Computed values

Compound	System	Functional	Remark	log10[k_des(product) (s⁻¹)] at 250 °C
SiOCH, modeled as methylated amorphous SiO₂ with 2.8 Si-CH₃ and 1.4 OH per nm²	reaction O-H* + SiH3(NSi2H6) → O-SiH3* + disilazane, 1.45 nm² cell, gas at 10 Pa	transition-state theory on optB88-vdW//r2SCAN+rVV10	not checked against measurements; one patch of a glass that a learned potential made; the slab may have a lower form	13.0